At the DFT-r2SCAN level, the (11-20) face of B1 Ga1 P2 (space group P3m1, No. 156) (slab thickness = 5.2 Å) shows a surface formation energy of 0.73 J m-2.